Calculated properties

r²SCAN predicts that K2MgHfS4 (P2/m) has a formation enthalpy of -1.7 eV atom⁻¹.